Calculated properties

Ni4Pt2Co, thin film exposing the (100) face, thickness t ≈ 8 Å (ordered-cell indices), Fe substitution at the outermost Pt sites by PBEsol+DMFT => highest long-lived on-site d-electron moment in the paramagnetic (PM) phase 2.796 Bohr magnetons, largest instantaneous d-shell magnetic moment 2.926 Bohr magnetons
Al4Co3 (R3m), (11-20) surface, 6.8 Å thin film by PBEsol => DOS within ~0.2 eV of EF 0.827 states/eV per atom, spin polarisation near the Fermi level -42.74 %, largest on-site spin moment 1.544 Bohr magnetons
IrMnBaAs2 (I-4m2), (100) surface, 3.9 Å thin film by r2SCAN (remark: not the ground state) => E_surf 0.78 J/m²
BeZnTe2 (I-42d) by PBEsol => c13 40.61 GPa, c33 82.31 GPa, c44 40.16 GPa, Poisson's ratio νH in the Hill approximation 0.261, aggregate compressional wave velocity VP 4.192 km/s, polycrystalline transverse sound velocity 2.386 km/s
Ta3MoSi2 (Fmm2), (110) surface, 8.7 Å film by HSE12s+SOC => DOS within ~0.2 eV of EF 0.382 states/eV per atom
ZnLiPO4 (I-4), (100) surface, 9.5 Å thin film by HSE06 => calculated band-gap energy 5.68 eV
AlCu2 (P-3m1), (10-10) surface, 7.1 Å thin film by HSE06 (remark: doubtful: the cells may differ in a second way, such as a distortion that only some of them made, so their differences needn't come from the stated change) => vacuum work function 4.40 eV
2H-AlAgO2 by PBEsol => average electron effective mass 0.50 m₀
BiSn2Ag (P21/m) by PBEsol => Debye temperature (elastic) 116.8 K
Ga4Te2SeS (Pm) by r2SCAN+D3(BJ) => orientationally averaged effective hole mass (harmonic average) 0.287 m₀, energy relative to the composition-weighted average of Ga2TeS and Ga2TeSe in their P2/m forms 3.026 meV/atom
cubic Cu5Gd by r2SCAN-L => DOS within ~0.4 eV of EF 0.484 states/eV per atom, spin polarisation near the Fermi level -8.47 %, largest on-site spin moment 6.787 Bohr magnetons
alpha-UNa2O4, N-on-O substitution (5-fold site), 12.5% N doping by AM05+U => largest on-site spin moment 0.528 Bohr magnetons
Pt6Al5In3Si (R3) by r2SCAN => volumetric mass density 10.80 g/cm³, mean nearest-neighbour distance 2.587 angstrom, lattice parameter along the a axis 7.386 angstrom, lattice constant c 16.38 angstrom, mean bond length at the In site for 11-fold coordination 2.919 angstrom, mean bond length at the Al site for 11-fold coordination 2.847 angstrom
AlCuNiNb (F-43m) by PBEsol => bulk elastic modulus 184 GPa
VTi5C3N3 (Pm), neutral vacant Ti site (next to 1 C and 5 N), 24-atom host supercell, chemical potentials taken from the elemental phases by r2SCAN => formation enthalpy 4.72 eV
ZrSi3O8 (Cmmm) by SCAN+rVV10 => calculated widest gap in the density of states around EF 3.460 eV, calculated E_gap (HOMO-LUMO) 3.460 eV
RuMgBa2O6 (Fm-3m), Mo-on-Ru substitution, on 1 of 4 sublattice sites by r2SCAN+rVV10 (remark: not the ground state) => DOS within ~0.4 eV of EF 0.263 states/eV per atom, spin polarisation near the Fermi level 96.48 %, total magnetization of the cell 6 Bohr magnetons, largest on-site spin moment 1.181 Bohr magnetons
AlCuRh14 (P4/mmm), neutral vacant Rh site (site 1 of 5), 32-atom host supercell, chemical potentials taken from the elemental phases by N12 (remark: doubtful: it includes the strain energy of another functional's geometry) => formation enthalpy 2.08 eV
CoRuZrSc (P4mm), (110) surface, 9.0 Å thin film by PBEsol => mean nearest-neighbour distance 2.607 angstrom, distance between the top and bottom atomic planes of the slab 6.777 angstrom, smallest interatomic separation 2.483 angstrom
α-TiCl3 (R-3), 2D slab, number of layers: 1 by r2SCAN+D3(BJ) (remark: doubtful: the cells may be in different spin or electronic states, so their differences needn't come from the stated change) => cleavage energy 0.14 J/m²
hexagonal Mn3Ge (P63/mmc), Co-on-Ge substitution, on 1 of 6 sublattice sites by r2SCAN => DOS within ~0.4 eV of EF 0.675 states/eV per atom, spin polarisation near the Fermi level -32.77 %, largest on-site spin moment 3.380 Bohr magnetons
Hg2Cd3Se5 (Cm), neutral native Se interstitial, 30-atom host supercell, chemical potentials taken from the elemental phases by LDA => formation enthalpy 1.52 eV
kyanite (Al2SiO5), Mo-on-Si substitution (site 2 of 2), on 1 of 4 sublattice sites by r2SCAN+rVV10 (remark: doubtful) => calculated widest gap in the density of states around EF 2.683 eV [measured: undoped Al2SiO5 (kyanite, P-1): band gap = 9.4 eV (300 K, normal-incidence specular reflectance)]
Zr3Ir2PdAl3 (P-62m) by TM => DOS within ~0.4 eV of EF 0.442 states/eV per atom